Calculated properties

Within r2SCAN+rVV10, cubic IrSr<sub>3</sub>O<sub>6</sub> (No. 205) is found to have a V/N of 15.1 Å^3/atom.
orthorhombic Cu<sub>7</sub>PbCa<sub>8</sub>F<sub>32</sub> (No. 65) was studied in HSE06, where its ΔH<sub>f</sub> equals -3.00 eV atom⁻¹.
Within r2SCAN, cubic thallium phosphide (No. 216) is found to have a magnetic moment of 0.00 μB per atom.
perovskite KTO was studied in r2SCAN for the defects, against the other code's G0W0 band edges, where its p-type Fermi-level pinning energy relative to the G₀W₀ valence band maximum equals 1.13 eV and its n-type doping limit below the G0W0 CBM equals -1.14 eV.
Within r2SCAN, monoclinic TaMgYSrO<sub>6</sub> (No. 7) is found to have a magnetic moment of 0.00 μB per atom.
Within r2SCAN, BiScO3 (Pnma) is found to have a density of 7.28 g/cm^3, a formation energy ΔE<sub>cp</sub> relative to the most competing phases of 83 meV per atom and a cohesive energy of the solid of 5.45 eV atom⁻¹.
tetragonal Be<sub>3</sub>ZnTe<sub>4</sub> (No. 115) was studied in r2SCAN, where its V/N equals 24.1 Å^3/atom.
The (11-20) surface of Mo3NiGe3Si (R3) (no spin) was studied in r2SCAN, where its surface energy equals 1.67 J/m2.
Within the study of a defect in HSE06 (with r2SCAN's lattice and size correction), V<sub>Te</sub> in monoclinic InHgK<sub>3</sub>TeS<sub>3</sub> (No. 14) is found to have a donor level below the CBM (HSE06) of 1.61 eV and a HSE06 trap depth of the deepest defect level, relative to the nearest band edge of 0.81 eV.
As measured, CdLi2SiS4 (orthorhombic, Pmn21) has a density of 2.88 g/cm³ (X-ray density). Within r2SCAN+rVV10, tetragonal CdLi<sub>2</sub>SiS<sub>4</sub> (No. 121) is found to have a density of 3.10 g/cm^3, a formation energy ΔE<sub>cp</sub> relative to the most competing phases of 147 meV per atom and a cohesive energy of the solid of 3.70 eV atom⁻¹.
A (21-34) slab of rhombohedral ScY<sub>3</sub>O<sub>6</sub> (No. 148) was studied in DD-RSH-CAM, as a correction to r2SCAN (remark: about 0.3 eV less on a face of like energy), where its depth of the valence band maximum below the vacuum level from DD-RSH-CAM equals 7.13 eV and its DD-RSH-CAM electron affinity equals -0.44 eV.
NiRh3O8 (Immm) was studied in r2SCAN, where its largest local moment equals 1.02 μB, its spontaneous magnetization equals 0.35 T, its absolute DOS spin polarization at E<sub>F</sub> equals 42 % and its ferromagnetic stabilization energy relative to the lowest competing magnetic order equals 5 meV per magnetic atom.
A (0001) slab of rhombohedral Mg<sub>7</sub>Lu<sub>2</sub> (No. 160) was studied in r2SCAN, where its surface energy equals 0.83 J/m2.
A (0001) slab of trigonal Ni<sub>7</sub>Mo<sub>3</sub>Nb<sub>2</sub>P<sub>11</sub>S<sub>2</sub> (No. 156) was studied in RPBE, where its adsorption energy of atomic carbon at the GGA-RPBE level equals 4.85 eV, its RPBE E<sub>ad</sub>(CH<sub>3</sub>) equals 0.73 eV and its RPBE adsorption energy of C relative to that of CH<sub>3</sub> equals 4.12 eV.
Within HSE06, tetragonal AlGaSb<sub>2</sub> (No. 115) is found to have a hole Fermi surface complexity factor (HSE06) of 1.8, a minimum effective mass of holes over all directions at the HSE06 level of 0.31 m_0, a largest principal hole effective mass (HSE06) of 0.32 m_0, a HSE06 minimum direct VB1–VB2 splitting near the VBM of 0.01 eV, an assured valence-band Fermi surface complexity factor N<sub>v</sub>*K* from HSE06 of 1.8 and an assured HSE06 hole DOS effective mass of 0.47 m_0.
rhombohedral VHfO<sub>3</sub> (No. 148) (ion: O, by: vacancy, directions: 3) was studied in HSE06 (on a learned potential's structures, which DFT didn't relax again where its forces were small, with any size correction from that potential's own relaxations, and in HSE06's lattice) (remark: here with no correction for the supercell's size), where its V_O diffusion barrier E<sub>mig</sub> for transport in all three directions at the HSE06 level equals 1.55 eV.